Crystal  Space group  System  Functional  Remark  Result
gaseous CuCl(thf)  -  name: chloro(tetrahydrofuran)copper  PBE0-D3(BJ)//ωB97X-D3(BJ)  not checked against measurements; the double hybrid and the other functionals disagree  vertical ionisation energy (VIE) 8.49 eV; AIE 8.26 eV
gas-phase reaction Ga(NEtMe)3 + H2S → Ga(NEtMe)2(SH) + HNEtMe  -  -  CCSD(T)//PBE0-D3(BJ)  not checked against measurements  ΔH(298 K) of reaction -58.1 kJ/mol
amorphous TiO2 with 4.1 OH per nm²  -  reaction O-H* + Ru(tmm)(CO)3 → O-Ru(CO)3(tmm·H)* (Ru(tmm)(CO)3 = tricarbonyl(trimethylenemethane)ruthenium) at a full inhibitor layer of (dimethylamino)trimethylsilane (bound by SiMe3(NMe2) + H* → SiC3H9* + C2H7N; 3.4 per nm²), less one molecule per cell,, 1.46 nm² cell, gas at 10 Pa  transition-state theory on r2SCAN+rVV10  not checked against measurements; one patch of a glass that a learned potential made; with estimated vibrations  Arrhenius activation energy E<sub>a</sub> with the adsorbed state as initial state, T = 250 °C 0.59 eV; log10 of the frequency factor for reaction of the adsorbed molecule in s⁻¹ at 250 °C 11.3; log10 of the rate constant from the adsorbed state in s⁻¹ at 250 °C 5.7; log10 k<sub>r</sub> (reverse reaction, k<sub>r</sub> in s⁻¹) at 250 °C 3.7; log10 of the forward rate per site in s⁻¹ at 250 °C, ignoring the reverse reaction -3.0
α-quartz SiO2  P3221  Zr on Si's site next to a vacancy of Si, charge -1, spin 1/2, about C1 symmetry, nucleus: O with 1 O at 1.32 Å and 1 Zr at 2.42 Å, part of the defect and with the most spin  r2SCAN on HSE06 geometries  -  ¹⁷O quadrupolar coupling constant C<sub>Q</sub> 17.7 MHz; Voronoi spin population of the atom 0.636 electrons
Ga on Mo's site in free-standing monolayer 2H-MoS2  -  -  rev-vdW-DF2  not checked against measurements  formation energy when neutral (from solid Ga and bcc Mo) 4.91 eV
one excess Zn atom in amorphous carbon hydrogenated to 36 at.% H  -  net charge 0, mean of the cells  DFT (r2SCAN)  the glass is a bond-switching model  Bader charge of Zn in the initial state of the migration 0.77 e; net spin moment at the initial site of the migration path 0 Bohr magnetons; NN distance of Zn (initial state, IS, of the migration path) 1.52 Å; strain energy of the glass in the initial state of migration 3.25 eV
(110) surface of tetragonal (P42/nmc) ZrO2  -  indexed on the primitive cell, with water at a chemical potential of -1.0 eV from a free molecule's energy at 0 K, lowest termination found  r2SCAN+rVV10  not checked against measurements  water coverage 7.6 H2O per nm²
ZrCl<sub>4</sub> adsorbed on Si(111) with monolayer CH<sub>3</sub> termination of the top Si atoms  -  adsorbed as the whole molecule, 0.87 per square nanometre  ωB97M-V//r2SCAN+rVV10  not checked against measurements  adsorption energy (negative if bound) -0.44 eV
Si<sub>46</sub>N<sub>32</sub>C<sub>26</sub>H<sub>28</sub> model of a-SiCN:H at 21 at% H  -  one CO2 molecule, lowest-energy solute site in one amorphous cell, centred 2.38 Å from the nearest atom of the solute-free host, minimum solute–host separation r(O–H) = 2.24 Å  r2SCAN on r2SCAN+rVV10 geometries  not checked against measurements; the glass is a bond-switching model; for the intact gas, which may also react with the glass  E<sub>sol</sub> (vs. free gas, < 0 if bound) -0.09 eV
amorphous InGaZnO4 of low density (5.24 g/cm³)  -  O atom (bonded to 2 Ga and 1 Zn at 1.82 to 1.96 Å), defect-free, quenched sample 4  r2SCAN with semicore states  such values missed their lab check; a learned potential made the glass  ¹⁷O quadrupole coupling C_Q (eQV_zz/h) 4.27 MHz
non-crystalline HfO<sub>2</sub>  -  reaction Hf-O + H2O → Hf-OH + H-O of one molecule with one Hf-O bond, attack at the Hf of one HfO6 unit, on a typical 2.21 Å bond whose leaving O is shared by 4 Hf at 92°, 97° and 121° to it  transition-state theory on r2SCAN+rVV10  not checked against measurements; a learned potential made the glass; other bonds change too; may be several orders of magnitude too high; the search is unsure in glasses with a metal; rough, as the saddle's unstable mode wasn't resolved; no tunnelling or back reaction  base-10 logarithm of the unimolecular rate constant in s⁻¹ for reaction of the pre-reactive complex at 25 °C 6.0; log10(r/s⁻¹) for the per-bond rate r at 25 °C and an equilibrium gas pressure of 1 bar -18.3
freestanding (001)-oriented film of SnO<sub>2</sub> in the α-PbO<sub>2</sub> structure (Pbcn, 6 cation layers thick)  -  hkl relative to a 4.7 Å × 5.7 Å × 5.2 Å cell, unpassivated  one-shot HSE06 on r2SCAN+rVV10 orbitals and geometries  not checked against measurements  specific surface energy (mean of both faces) 1.62 J m⁻²; excess energy over the rutile-type (P42/mnm) bulk crystal 514.7 meV per cation; E<sub>bulk</sub>(parent crystal) − E<sub>bulk</sub>(rutile, P42/mnm) 59.5 meV per cation
(11-20)-cut slab of B4 (wurtzite, P63mc) AlN with 3 cationic layers and vacuum on both sides  -  clean surface  r2SCAN+rVV10  not checked against measurements  mean cation–anion bond length in cation layer 1 (numbered from the surface, average of the two faces) 1.817 Å; mean cation–anion bond length in cation layer 2 (numbered from the surface, average of the two faces) 1.886 Å
a-Si<sub>3</sub>N<sub>4</sub> with 4.3 NH<sub>2</sub>/nm² and 4.3 NH/nm²  -  reaction [C4H10N]H* + RuO4 → [C4H10N]ORuO2(OH)* at a full inhibitor layer of butylamine (bound by BuNH2 → C4H11N*; 1.7 per nm²), 1.16 nm² surface unit cell, gas-phase pressure of 10 Pa  transition-state theory on optB88-vdW//r2SCAN+rVV10  not checked against measurements; its edge-sharing tetrahedra may be unusually reactive; its electronic state is in doubt; one patch of a glass that a learned potential made; the adsorbed precursor is ionized, so this holds only at about one per cell; the slab has a lower form; with estimated vibrations  Arrhenius activation energy E<sub>a</sub> with the adsorbed state as initial state, T = 250 °C 0.90 eV; log10 of the rate constant from the adsorbed state in s⁻¹ at 250 °C 2.7
pristine Mo(110)  -  ordered monolayer of the sulfonic acid C4H10O3S (R-SO3H → RSO3* + ½ H2, R = butyl), 4.77 molecules per square nanometre, with 1 in the computational cell  r2SCAN+rVV10 on rev-vdW-DF2 geometries  this kind of calculation missed its lab check; such changes were mostly too negative  ΔWF upon coating -3.18 eV
WRh<sub>3</sub>  P6<sub>3</sub>/mmc, #194  cell and coordinates from the r²SCAN meta-GGA  HSE06 + Boltzmann transport with a constant relaxation time  the same calculation in r2SCAN missed its lab check on Hall coefficients for a constant mean free path  ordinary Hall effect (OHE) coefficient in a weak a-axis magnetic field at 295 K (negative for electrons) 3.67 ×10⁻¹⁰ m³/C; ordinary Hall coefficient R<sub>0</sub> in the low-field limit (T = 295 K, H ∥ c, negative for electrons) 10.2 ×10⁻¹⁰ m³/C; direction-averaged initial slope dρ_H/dB of the ordinary Hall resistivity at 295 K (negative if electron-like) 5.86 ×10⁻¹⁰ m³/C
initially bare W(110), after adsorbing 21.2 O per nm²  -  reaction H2O(g) → O(surface) + H2(g), 0.85 nm² cell  rev-vdW-DF2//r2SCAN+rVV10  r2SCAN+rVV10 missed its lab check; a rebuilt layer, which a real surface needn't reach; this coverage is unstable against its neighbours, or a lower structure was missed  mean reaction energy between zero coverage and this coverage -1.09 eV
an extra Cu atom in amorphous La2O3  -  charge +1, mean over cells  HSE06 on r2SCAN geometries  not checked against measurements; a learned potential made the glass; a lower path may be missing  barrier to diffuse 10 Å from its lowest-energy site 2.48 eV
gas-phase ligand exchange Rh(acac)3 + BH3 → RhH(acac)2 + BH2OC(CH3)(CHC(CH3)(O))  -  acac: acetylacetonate  transition-state theory with Eckart tunneling on ωB97M-V//ωB97X-D3(BJ)  not checked against measurements; overstated, as the saddle lies below the reactants  log10 of the per-collision reaction probability at 100 °C in the high-pressure limit -5.4; log10 of the per-collision reaction probability at 200 °C in the high-pressure limit -5.2; log10 of the per-collision reaction probability at 300 °C in the high-pressure limit -5.0; log10 of the per-collision reaction probability at 400 °C in the high-pressure limit -4.9
bare α-Al2O3(0001)  -  O atom (bonded to C and Ti) of intact adsorbed Ti(OiPr)4, coverage 0.73 per nm²  r2SCAN ΔSCF on r2SCAN+rVV10 geometries  not checked against measurements  core-level O 1s binding-energy shift (relative to O bonded to C and Ti in gaseous Ti(OiPr)4) -0.32 eV; initial-state part of the O 1s shift (relative to O bonded to C and Ti in gaseous Ti(OiPr)4) 0.85 eV; final-state (screening) part of the O 1s shift (relative to O bonded to C and Ti in gaseous Ti(OiPr)4) -1.17 eV
aqueous conversion of [Zn(C6H5O7)(H2O)3]⁻ (octahedral, singlet, ligand bound by 1 alcohol OH and 2 carboxyl O, protonated at coordinated alcohol O) to [Zn(C6H5O7)(H2O)2]⁻ (trigonal bipyramidal, singlet, ligand bound by 1 alcohol OH and 2 carboxyl O, protonated at coordinated alcohol O)  -  balanced by liquid water; ligand, in any protonation state: citrate  r2SCAN-D4/SMD//B3LYP-D4 with no outer waters  not checked against measurements  standard free energy change ΔG° at 25 °C 9.1 kJ/mol
a free-standing (101) film of 8 cation layers cut from polar orthorhombic (Pca21) Hf0.5Zr0.5O2  -  polar axis c, Hf and Zr in alternate planes, with 3 × (O replaced by NH) on each face per 37 Å² cell  r2SCAN+rVV10  not checked against measurements; it may have no barrier to the lower form; only metastable  average bond length of 3-fold coordinated N at the negative polar surface 2.05 Å; average net Bader charge of N with 3 cation neighbors at the P− surface -1.58 e; average cation–NH bond length for 3-fold coordinated NH on the negative polar surface 2.27 Å; average Bader charge of NH coordinated to 3 cations on the negatively polarized surface -1.27 e; mean bond distance of NH<sub>2</sub> with 1 neighboring cation at the surface with negative polarization charge 2.06 Å; mean q<sub>Bader</sub> of NH<sub>2</sub> bound to 1 cation (P− surface) -0.62 e
Al,Sc-codoped polar orthorhombic (Pca2_1) ZrO<sub>2</sub> with Al on 3.12% and Sc on 3.12% of the cation sites and compensating vacancies on 1.56% of the O sites  -  zero external stress, one Zr<sub>30</sub>AlScO<sub>63</sub> SQS supercell, one domain, index 1 for the long axis and 3 for the polar axis, pointing along P relative to fluorite  hybrid DFT (HSE06)  not checked against measurements  d33 -1.2 pm/V; d31 -4.6 pm/V; d32 -2.5 pm/V; d15 -4.5 pm/V; d24 10.4 pm/V; d33,f piezo coefficient of a clamped thin film (c-axis direction) -3.08 pm/V
magnesium-doped ZrO<sub>2</sub>, monoclinic P21/c polymorph, 3.12% cation-site substitution, 1.56% of O sites vacant as compensation  -  epitaxially strained to the (001) plane of the polar phase at -1% biaxial strain, in its own lowest-energy orientation, single Zr<sub>31</sub>MgO<sub>63</sub> SQS  DFT-PBEsol  not checked against measurements  total energy difference with respect to the Pca2_1 ferroelectric film -40.9 meV per formula unit